{"compound": "monoclinic BaCa₂", "space_group": "C2/m, #12", "method": "DFT-r2SCAN", "volume [Å³ per atom]": 50.4}
{"compound": "monoclinic H₄IrMgNa", "space_group": "P2₁/m, #11", "method": "DFT-r2SCAN", "field gradient Vzz (Na) [×10²¹ V/m²]": 1.64, "field gradient's asymmetry (Na)": 0.91, "quadrupole coupling size (Na) [MHz]": 4.13, "highest NQR line (Na) [MHz]": 2.33, "field gradient Vzz (Mg) [×10²¹ V/m²]": 2.91, "field gradient's asymmetry (Mg)": 0.65}
{"compound": "monoclinic CrK₂ScSe₄", "space_group": "P2/m, #10", "method": "r2SCAN+rVV10 shifted to the HSE06 gap", "calculated onset above band gap [eV]": 0.33, "onset of direct absorption at 10 per μm [eV]": 2.34, "direct absorption at 589 nm [per μm]": 1.0, "efficiency of an ideal solar cell 0.5 μm thick by direct absorption [%]": 18.3}
{"compound": "monoclinic BeS₂Zn", "space_group": "Cm, #8", "method": "DFT-r2SCAN", "volume [Å³ per atom]": 16.9}